First-principles data

Calculations on SnVF4 (Cmmm) with r2SCAN+U yield a mean Bader basin volume (Sn) of 19.4 Å³, a mean Bader basin volume (V) of 11.4 Å³ and a mean Bader basin volume (F) of 15.7 Å³.
With r2SCAN+rVV10, we obtain for AuRbPSeS₂ (C2/m) a mean Bader basin volume (Rb) of 26.7 Å³, a mean Bader basin volume (Au) of 27.6 Å³, a mean Bader basin volume (P) of 12.6 Å³, a mean Bader basin volume (Se) of 34.8 Å³ and a mean Bader basin volume (S) of 26.5 Å³.
Calculations on Mo₂BaRb₂O₈ (R-3m) with r2SCAN yield a mean Bader basin volume (Rb) of 24.2 Å³, a mean Bader basin volume (Ba) of 25.1 Å³, a mean Bader basin volume (Mo) of 11.1 Å³ and a mean Bader basin volume (O) of 17.6 Å³.
Calculations on Hf2CoAs2 (P63/mmc) with r2SCAN yield a mean Bader basin volume (Hf) of 13.9 Å³, a mean Bader basin volume (Co) of 12.9 Å³ and a mean Bader basin volume (As) of 22.0 Å³.
Calculations on Ag2GaAl2 (P-3m1) with r2SCAN yield a mean Bader basin volume (Ag) of 18.7 Å³, a mean Bader basin volume (Ga) of 16.6 Å³ and a mean Bader basin volume (Al) of 14.7 Å³.
With r2SCAN, we obtain for ordered Hf₀.₂₅Zr₀.₇₅O₂ (P-1) a mean Bader basin volume (Hf) of 9.9 Å³, a mean Bader basin volume (Zr) of 10.0 Å³ and a mean Bader basin volume (O) of 12.6 Å³.
Calculations on Y₂O₂Se (I4/mmm) with r2SCAN yield a mean Bader basin volume (Y) of 13.7 Å³, a mean Bader basin volume (O) of 12.8 Å³ and a mean Bader basin volume (Se) of 35.0 Å³.
Calculations on CrO₅P (Cc) with r2SCAN+U yield a mean Bader basin volume (Cr) of 7.3 Å³, a mean Bader basin volume (P) of 2.8 Å³ and a mean Bader basin volume (O) of 15.6 Å³.